| Compound | Space group | System | Method | Remark | Result |
|---|---|---|---|---|---|
| Zr3VN4 | R-3m | - | r2SCAN | doubtful: a missing or small moment may come from starting with too little spin, or none | mean density of states in a window of roughly ±0.4 eV centred on E_F 0.503 states/eV per atom |
| HfSnPt2Se8 | P-1 | Sb substituting for Sn, 1 in 4 | r2SCAN+rVV10 | - | mean density of states in a window of roughly ±0.4 eV centred on E_F 0.178 states/eV per atom |
| Ca2Ir5B4 | Fmmm | - | r2SCAN+SOC | - | mean density of states in a window of roughly ±0.4 eV centred on E_F 0.317 states/eV per atom |
| Pd3Rh4PtAg4 | Cm | - | BEEF-vdW | - | mean density of states in a window of roughly ±0.4 eV centred on E_F 1.374 states/eV per atom; mixing energy relative to RhPtAg and PdRhAg in the P2/m structure -2.064 meV per atom |
| zirconium monosulfide (ZrS) | P4/nmm | tungsten on the zirconium site, W doping level: 12.5% | HSE06 | doubtful: the average over energy may be far from the value at the Fermi level itself, and can even change the other way | mean density of states in a window of roughly ±0.4 eV centred on E_F 0.300 states/eV per atom |
| La3HfBi5 | P63/mcm | niobium on the hafnium site, substituted fraction x = 1/4 | r2SCAN+SOC | doubtful | mean density of states in a window of roughly ±0.4 eV centred on E_F 0.323 states/eV per atom |
| TaNb3Mo4 | Pmmm | neutral Mo-on-Nb antisite (site 1 of 2), 32-atom cell | HSE06 | - | mean density of states in a window of roughly ±0.4 eV centred on E_F 0.564 states/eV per atom |
| K2AuBr4 | P4/mmm | neutral gold vacancy, 28-atom supercell | vdW-DF3-opt2 | - | mean density of states in a window of roughly ±0.4 eV centred on E_F 0.274 states/eV per atom |
| CaCu4In | F-43m | - | HSE06 | - | mean density of states in a window of roughly ±0.4 eV centred on E_F 0.316 states/eV per atom |
| CaRu2BSi2 | P4/mmm | - | PBEsol | - | mean density of states in a window of roughly ±0.4 eV centred on E_F 0.331 states/eV per atom |
| Hf2TiNi4Si4 | Immm | neutral Hf vacancy, 33-atom cell | vdW-DF3-opt1 | - | mean density of states in a window of roughly ±0.4 eV centred on E_F 0.540 states/eV per atom |
| Ti10Si7 | P-31m | As substituting for Si (12-fold site), 1 in 14 | r2SCAN | - | mean density of states in a window of roughly ±0.4 eV centred on E_F 0.645 states/eV per atom |